Calculated properties

Within HISS, tetragonal La₄Sn₃PbO₄ in I4mm is found to have an energy of mixing from LaSnO and LaPbO in the P4/nmm structure of 1.845 meV/atom.